First-principles data

α-cristobalite SiO2(101) with 4.9 single silanols per nm², reaction O-Co(EtCp)* + H2O → O-Co(OH)* + EtCpH (co-reactant's ligand exchange; following O-H* + Co(EtCp)2 → O-Co(EtCp)* + EtCpH; the grafted Co is bonded to one O and one OH of the surface), 1.63 nm² cell / HSE06-D3(BJ)//r2SCAN+rVV10 (remark: not checked against measurements; its electronic state is in doubt) / energy of adsorption before reaction, with negative values for bound states -0.41 eV
otherwise Cl-terminated Ge(001)-(2×1), reaction SbH3(g) → SbH2* + H* (dissociative adsorption) at the two atoms of one dimer (bare Ge and bare Ge), 2.56 nm² cell / HSE06-D3(BJ)//r2SCAN+rVV10 (remark: not checked against measurements) / energy of adsorption before reaction, with negative values for bound states -1.49 eV / E_rxn (product vs. separated reactants) -2.32 eV
a-Si3N4 (4.3 F nm⁻², 4.3 NH nm⁻²), etch step (*N)2(*NH)SiF + HCl(g) → (*N)(*NH)SiClF + *NH (HCl breaking the Si-N back bond (to *N)), at the Si that starts bonded to F at 1.59, N at 1.69, N at 1.80 and N at 1.84 Å, whose 1.80 Å bond breaks, 1.16 nm² cell / RPBE//r2SCAN+rVV10 (remark: not checked against measurements; one patch of a glass that a learned potential made; one site of one small amorphous model; the surface is metastable, as it has a lower form) / energy change on adsorption of the intact reactant (negative if bound) -0.06 eV / reaction energy from separated reactants to product at the most favorable site found -1.05 eV
Si(110), with one H on each top Si atom, etch step (*Si)(*SiH)2Si• + CH3F(g) → (*Si)(*SiH)2SiF + CH3(g) (the dangling bond taking F from CH3F), 1.25 nm² cell / rev-vdW-DF2//r2SCAN+rVV10 (remark: not checked against measurements) / energy change on adsorption of the intact reactant (negative if bound) -0.17 eV / relative energy of the separated products (separated reactants = 0) -0.77 eV / ΔE_rxn from isolated reactants to adsorbed products (before desorption) -0.90 eV / desorption energy of the gas-phase product 0.13 eV
unpassivated, adsorbate-free Ge(001) surface, 2×1, reaction AsH3(g) → AsH2* + H* (dissociative adsorption; AsH2 goes to the Ge atom and H to the P atom) at the two atoms of one dimer (bare Ge and bare P), 2.56 nm² cell / RPBE//r2SCAN+rVV10 (remark: not checked against measurements; the adsorbed state is at another site) / energy of adsorption before reaction, with negative values for bound states -0.32 eV